First-principles data

At the r2SCAN+U level, MnAgAs₂O₇ (space group No. 5) shows a B_0 of 100 GPa.
According to r2SCAN+rVV10, TeSe2 (space group P1) has a B_0 of 21 GPa.
According to r2SCAN, TaRhCa₂O₆ (space group No. 14) has a B_0 of 188 GPa.
At the r2SCAN+U level, CoCuF₇ (space group No. 74) shows a B_0 of 33 GPa.
At the r2SCAN+U level, V₃CaO₅ (space group No. 11) shows a B_0 of 173 GPa.
According to r2SCAN, Ni3Pd2 (space group R-3m) has a B_0 of 187 GPa.
At the r2SCAN level, ZnNbTi₄ (space group No. 12) shows a B_0 of 120 GPa.
At the r2SCAN level, Pt₃Ni₃Mn₂ (space group No. 47) shows a B_0 of 197 GPa.
According to r2SCAN, Co₄GdB₄ (space group No. 137) has a B_0 of 236 GPa.
At the r2SCAN+rVV10 level, Y₃Te₄ (space group No. 12) shows a B_0 of 42 GPa.
At the r2SCAN level, Ti2TaMo2 (space group R-3m) shows a B_0 of 184 GPa.
At the r2SCAN level, Pd₂Ca₅Sb (space group No. 140) shows a B_0 of 40 GPa.